DFT results

compound & system & theory & remark & result \\
\hline
hydrogen interstitial (H_i) in amorphous In-Ga oxide with In:Ga = 1:1 & independent structural model 8 with 180 atoms & HISS & a learned potential made the glass; the activation energy is too high, to judge by measurements; the highest saddle's energy is only estimated & long-range E$_{m}$ from the lowest-energy site in the +1 charge state 1.75 eV \\
O-site vacancy in amorphous quaternary In–Ga–Zn–O, In:Ga:Zn = 5:1:3 & independent structural model 4 with 168 atoms & HSE06 (relaxed in HSE06) & a learned potential made the glass; not checked against measurements; corrected for the glass's own relaxation & long-range E$_{m}$ from the lowest-energy site in the +2 charge state 1.71 eV \\
oxygen vacancy (V_O) in low-density amorphous InGaZnO$_{4}$ (ρ = 5.24 g/cm³) & independent structural model 6 with 168 atoms & HSE06 (relaxed in HSE06) & a learned potential made the glass; not checked against measurements; corrected for the glass's own relaxation & long-range E$_{m}$ from the lowest-energy site in the +2 charge state 1.85 eV \\
hydrogen interstitial (H_i) in amorphous Ga-Zn oxide with Ga:Zn = 5:1 & independent structural model 1 with 174 atoms & HSE06 (relaxed in HSE06) & a learned potential made the glass; the activation energy is too high, to judge by measurements & long-range E$_{m}$ from the lowest-energy site in the +1 charge state 1.41 eV \\